First-principles data

Within DFT (PBEsol), the [010] step on the (100) surface of titanium nitride TiN (Fm-3m) (one atomic layer in height, derived from (601) without reconstruction, steps separated by terraces of width 12.6 Å) (remark: rough, as it depends on the slab's thickness; such dipoles came out smaller than the few measured ones) is found to have a step dipole per period along the edge (positive values lower the work function) of 0.008 D.

Zn(NH2)⁻ formation by electron attachment to gas-phase ZnCl(NH2) with loss of a neutral chlorine atom was studied in ωB97M-V//ωB97X-D3(BJ) (remark: not checked against measurements), where its 0 K thermochemical limit for the reaction equals 3.41 eV.

Within r2SCAN+rVV10, the band of the symmetric C-H stretch of CH2 bonded to two C (mixed with the symmetric C-H stretch of CH2 bonded to C and Si; one mode per cell) at the reacting site after the step O-H* + Si(nPr)Cl3 → O-Si(nPr)Cl2* + HCl on OH-terminated amorphous SiO2 (4.1 OH nm⁻²) (supercell cross-section 1.5 nm²) (remark: one small patch, and a learned potential made the glass; the product may have lower forms) is found to have a mean length of the bonds involved in the stretch of 1.096 Å, a longitudinal interatomic force constant (Cartesian IFC) of the bond of 28.8 eV/Å² and a share of the assigned vibration in the band of 60 %.

Within DFT (r2SCAN), ZnO (hexagonal, P63mc) with 6.25% Ga occupancy on the Zn site (2.6×10²¹ cm⁻³) (periodic charge-neutral doping, pristine r2SCAN lattice constants, SOC not included) (remark: not checked against measurements) is found to have a doping-induced shift of the lowest sublevel of the split valence band edge of -0.589 eV, a spectral weight w of the lowest-lying state split from the VB edge of 9 %, an energy of the second-lowest VBM-derived level in the doped crystal relative to the undoped VBM of -0.036 eV and a spectral weight of the second-lowest sublevel of the split valence band edge of 80 %.

The reaction MoCp2H2 → MoH(C5H5)2* + H* (MoCp2H2 = bis(cyclopentadienyl)dihydridomolybdenum) on a-Al2O3 with a surface OH coverage of 7.2 per nm² (surface cell area 1.11 nm², p = 10 Pa) was studied in transition-state theory on rev-vdW-DF2//r2SCAN+rVV10 (remark: this method missed its lab check on sticking probabilities; one patch of a glass that a learned potential made; the product can fall back, so it assumes a further step that takes 1 s; the slab has a lower form; with estimated vibrations), where its base-10 logarithm of the per-site net rate in s⁻¹ at 150 °C, assuming no competing reactions equals -23.5, its base-10 logarithm of the per-site net rate in s⁻¹ at 250 °C, assuming no competing reactions equals -21.7, its base-10 logarithm of the per-site net rate in s⁻¹ at 350 °C, assuming no competing reactions equals -20.4 and its base-10 logarithm of the per-site net rate in s⁻¹ at 450 °C, assuming no competing reactions equals -19.5.

Within RPBE//rev-vdW-DF2, the reaction of adsorbed SiCl with adsorbed H to form adsorbed HCl and adsorbed Si on copper (111) (remark: not checked against measurements) is found to have a ΔrE for separately adsorbed species of 1.36 eV.

Within DFT (r2SCAN), a •C≡Si3 center with F added close to the SiO2/4H-SiC{0001} interface (0.9 Å from the SiO2/4H-SiC(000-1) C-face interface (interface 2), on the 4H-SiC side) (remark: one site in one model; the site was built around H, so may be tight; a lower structure may be missing; not checked against measurements) is found to have an energy released on binding a free F atom, with the defect in charge state 0 both before and after of 3.66 eV, a F binding energy Eb (vs. free atom, positive = bound, EF at the 4H-SiC VBM) of 3.66 eV, a binding energy relative to an isolated F atom with the Fermi level at midgap of 4H-SiC (positive = bound) of 3.66 eV and a F binding energy Eb (free-atom reference, positive if bound, EF at the 4H-SiC CBM) of 2.53 eV.

Within DFT (PBEsol), a 180° ferroelectric domain wall lying in the (21-30) plane of wurtzite MgSe (kinked IDB*, kink spacing 2½ cells, migrating by kink motion, -3% biaxial strain perpendicular to the polar axis) (remark: not checked against measurements) is found to have a domain wall energy density of 107.5 mJ/m², a domain-wall migration barrier per unit area of 78.4 mJ/m² and a polarization change across the domain wall of 111.3 μC/cm2.

Within r2SCAN ΔSCF, an O atom (neighbours Zn at 2.10 Å (which has 4 O), In at 2.15 Å (6 O), In at 2.18 Å (6 O), In at 2.32 Å (6 O); 2.55 Å from the defect) at interstitial H (charge -1; as H on metal; nearest metals Zn at 1.8 Å, In at 2.0 Å, Zn at 2.1 Å, Ga at 3.1 Å and Ga at 3.4 Å) in a-InGaZnO4 obtained at a quenching rate of 3 K ps⁻¹ (remark: not checked against measurements; a learned potential made the glass; usually not the lowest form at this charge; includes a lasting rearrangement of the glass; without the cell's charged background, about 0.2 eV higher per unit of positive charge) is found to have an O 1s XPS binding energy shift vs. the mean over O atoms in the defect-free film of -0.77 eV.

one Ag atom on free-standing monolayer 1H-WS2 with one S vacancy in the upper face was studied in HSE06+rVV10 on r2SCAN+rVV10 geometries (remark: the same calculation in r2SCAN+rVV10 missed its lab check), where its binding energy at the most stable site, relative to the free atom (positive = bound) equals 2.35 eV, its ΔETS for atom permeation, referenced to the gas-phase atom equals 4.82 eV, its most favorable site energy, adatom on the perfect sheet as reference equals -1.78 eV and its energy relative to an adatom on the pristine sheet at the transition state for passing through equals 5.39 eV.

A Ga atom (neighbours O at 1.86, 1.93, 1.96 and 2.04 Å; nearest metal Zn at 2.90 Å; 1.7 Å from the defect) at an O vacancy (charge +1; the missing O was bonded to 3 In and 1 Ga; nearest metals Ga at 1.7 Å, In at 2.2 Å, In at 2.5 Å, In at 2.9 Å and In at 3.4 Å) in amorphous In-Ga-Zn oxide (In:Ga:Zn = 3:1:1) was studied in DFT (r2SCAN) (remark: a learned potential made the glass; this form is never the stable one in HSE06), where its local s spin magnetization inside the PAW sphere equals 0.040 electrons, its np↑ − np↓ within the atomic PAW sphere equals 0.054 electrons and its d contribution to the atomic spin moment inside the PAW sphere equals 0.010 electrons.

The nitrogen interstitial (N_{i}) in W (Im-3m) was studied in LAK + defect scattering theory (remark: spin-orbit coupling would change it), where its residual resistivity per atomic percent in the dilute limit equals 11.7 μΩ cm per at.%.